GGA-PBE run on laurite (ruthenium disulphide), uniaxially strained by -3% along [111] (remark: doubtful) finished: hole mass (harmonic mean over directions) = 1.227 m_e